## AlGaN (Al fraction 0.0625)/AlN heterostructure, (0001) orientation, at the in-plane lattice constant of AlN
HSE06 + spin-orbit coupling results
conduction band lineup (AlN measured from Al₀.₀₆₂₅Ga₀.₉₃₇₅N): 1.35 eV
calculated band gap of Al₀.₀₆₂₅Ga₀.₉₃₇₅N: 3.45 eV
calculated band gap of AlN: 5.64 eV

## Fm-3m ErAs(100) on F-43m CdSe(100), fit 2
r2SCAN+rVV10 results
remark: this method failed a lab check: work of separation
W_sep: 0.619 J/m²

## Pn-3m SiC2N4(110) on F-43m ZnSe(110)
r2SCAN+rVV10 with HSE06 band edges results
valence band lineup (SiC₂N₄ measured from ZnSe): -0.811 eV
conduction band lineup (SiC₂N₄ measured from ZnSe): 2.41 eV

## orthorhombic Ag₃AsS₄ (010)/rhombohedral YOF (01-12) interface, coincidence cell 2
r2SCAN+rVV10 results
W_sep: 0.625 J/m²
shortest nearest-neighbour distance across the interface: 2.34 Å
interfacial dipole energy: 0.765 eV